* ordered K0.625Na0.375Ta0.625Nb0.375O3 (011) surface (space group P1): r2SCAN meta-GGA specific surface energy 1.19 J/m^2
* BaLaF5 (space group P21/c): r2SCAN meta-GGA V/N 15.6 Å³ per atom
* CrTe4V2 (space group Cm): r2SCAN+rVV10 imaginary part of the interband dielectric function averaged over 800–2500 nm 13.4, average C_abs/V of a small sphere in water (λ = 700–1350 nm) 6.0 μm² per μm³, average C_abs/V of a small sphere in water (λ = 400–700 nm) 10.7 μm² per μm³
* RhSbTe (space group P213): HSE06 with spin-orbit coupling where it matters, over all directions electron effective mass m* 1.24 m₀
* SbScTe3 (space group Pnma): r2SCAN+rVV10 formation enthalpy -0.76 eV/atom
* Bi12O20Si (301) surface (space group I23): r2SCAN meta-GGA specific surface energy 0.58 J/m^2
* P2Rb2S6 (space group Immm): HSE06 with spin-orbit coupling where it matters, at 300 K valence-band DOS effective mass m_d* from HSE06 3.31 m₀
* C15 Fe2Lu (space group Fd-3m): r2SCAN meta-GGA calculated bandgap 0.00 eV